DFT results

| Compound | Symmetry | Case | Theory | Remark | Result |
|---|---|---|---|---|---|
| tetragonal Li$_2$TiF$_6$ | P4$_2$/mnm | (100) biaxial strain, ε = +2.4% | TASK | doubtful: the run may have ended in a false, metastable or unconverged electronic or spin state | hole eff. mass (directional harmonic avg.) 4.304 m0 |
| tetragonal Hg$_2$Zn$_5$O$_7$ | I-4m2 | - | DFT (r2SCAN) | - | average volume per atom 13.2 Å^3/atom |
| orthorhombic Ti$_2$CrIr$_2$CuGa$_2$ | Fmm2 | - | DFT (PBEsol) | - | ΔH$_f$ -0.48 eV per atom |
| hexagonal CoNiMn$_2$ | P-6m2 | with the lattice vectors of CoNiPt$_2$ | DFT (r2SCAN) | doubtful: two programs disagree under PBEsol | average DOS within approximately ±0.2 eV of the Fermi level 0.835 states/eV per atom; spin polarization near E$_F$ -60.95 %; maximum spin magnetic moment on a single atom 3.865 μB |